Simulation summary

amorphous InGaZnO4 network, reaction Ga-O + NH3 → Ga-NH2 + H-O of one molecule with one Ga-O bond, at one 1.91 Å bond picked for a low transition state, with the attacked Ga bonded to 5 O, and the leaving O to 2 Ga and 1 In at angles of 104° and 105° to the bond, with the molecule beside it, before it reacts by r2SCAN+rVV10 (remark: a learned potential made the glass; other bonds change too) -> net Bader charge of the gallium atom under attack 1.94 e, Bader charge of the leaving oxygen -1.29 e, atoms-in-molecules (AIM) net charge of the molecule's nitrogen -1.32 e, AIM charge on the hydrogen atom being transferred 0.47 e